r2SCAN+rVV10 gives trigonal RuNi₂Al₃ (P3̄m1) a ΔEf of -0.68 eV/atom. HSE06 gives TaWMo4CoIr (Pmm2) a ΔEf of -0.02 eV/atom. LDA predicts that cubic Cu₃NiTe₄ (P4̄3m) has a ΔEf of -0.01 eV/atom. optB88-vdW gives cubic LiHfRhPb (F4̄3m) a ΔEf of -0.40 eV/atom. HSE06 gives tetragonal Lu₂NiAl₄Si₂ (I4/mmm) (remark: doubtful: it includes the strain energy of another functional's geometry) a ΔEf of -0.62 eV/atom. MACE-MPA-0 (machine-learned potential) gives monoclinic Pd₆Ni (C2/m) a ΔEf of 0.02 eV/atom. HSE06 gives YScTl2S4 (P2/m) a ΔEf of -1.58 eV/atom. LDA predicts that CaGeCl4 (C2/m) (remark: doubtful: it includes the strain energy of another functional's geometry) has a ΔEf of -1.77 eV/atom. r²SCAN predicts that Ti2IrSi2 (P4/mbm) has a ΔEf of -0.97 eV/atom. PBEsol+D3(BJ) gives Si2SSe3 (C2/m) (C2/m order with 50% unlike pairs) (remark: doubtful: it includes the strain energy of another functional's geometry) a ΔEf of -0.41 eV/atom. MS-B86bl gives TaPd2Al (P63/mmc) (remark: doubtful: it includes the strain energy of another functional's geometry) a ΔEf of -0.53 eV/atom. HSE06 predicts that ScInB2O6 (R-3) has a ΔEf of -2.67 eV/atom. MACE-MPA-0 (machine-learned potential) predicts that HfSnTe4 (C2/m) (remark: doubtful: it includes the strain energy of another functional's geometry) has a ΔEf of -0.48 eV/atom. vdW-DF-cx gives monoclinic KRb₂Ag₃O₆ (C2/m) (C2/m ordered phase, 67% dissimilar pairs) (remark: doubtful: it includes the strain energy of another functional's geometry) a ΔEf of -0.79 eV/atom. GGA-PBEsol gives monoclinic CrTa₄VB₆ (P2/m) a ΔEf of -0.51 eV/atom. r²SCAN gives orthorhombic Ti₅SnGa₂O₂ (Amm2) a ΔEf of -1.23 eV/atom. RPA@r2SCAN predicts that rhombohedral NaLiTiTeO₆ (R3) has a ΔEf of -2.13 eV/atom. r²SCAN predicts that monoclinic YSeS (Cm) has a ΔEf of -1.91 eV/atom. MS1 gives Gd4Fe3ReSi4 (I-42m) (remark: doubtful: it includes the strain energy of another functional's geometry) a ΔEf of -0.45 eV/atom. SCAN+rVV10 gives monoclinic ZrTa₂SnSe₈ (P2/m) a ΔEf of -0.85 eV/atom. r2SCAN+rVV10 gives trigonal GaPbIO₆ (P312) a ΔEf of -1.26 eV/atom. SCAN+rVV10 predicts that monoclinic C₂₂Br₁₄ (C2/m) (remark: doubtful: it includes the strain energy of another functional's geometry) has a ΔEf of 0.20 eV/atom. LAK predicts that tetragonal Pd₅SnP (P4/mmm) has a ΔEf of -0.47 eV/atom. PET-OMat-S (machine-learned potential) gives tetragonal Rh₅AgP (P4/mmm) a ΔEf of -0.09 eV/atom. GGA-PBEsol predicts that tetragonal Nb₅MnIr₄ (P4/mmm) has a ΔEf of -0.41 eV/atom. mBEEF predicts that orthorhombic SbGa₂NAs₂ (Imm2) has a ΔEf of 0.07 eV/atom. GGA-PBEsol predicts that rhombohedral Ca₂CoRh₃ (R3̄m) has a ΔEf of -0.28 eV/atom. RPA@r2SCAN gives trigonal SrHOCl (P3m1) a ΔEf of -2.32 eV/atom. GGA-PBEsol predicts that trigonal Pd₂SbTe₃ (P3̄m1) has a ΔEf of -0.35 eV/atom. MACE-MPA-0 (machine-learned potential) gives orthorhombic Ni₇Ge₄ (Imm2) a ΔEf of -0.29 eV/atom. HSE06 predicts that triclinic ordered Zn₀.₅Hg₀.₅GeP₁.₅As₀.₅ (P1) (remark: doubtful: it includes the strain energy of another functional's geometry) has a ΔEf of -0.13 eV/atom. WC gives Sr4Pb3O10 (I4/mmm) (remark: doubtful: it includes the strain energy of another functional's geometry) a ΔEf of -1.82 eV/atom.